orthorhombic ordered NbAs0.5P0.5 in Imm2, (010) face, film 3.4 angstroms in thickness by r2SCAN => valence band maximum below the vacuum level 4.95 eV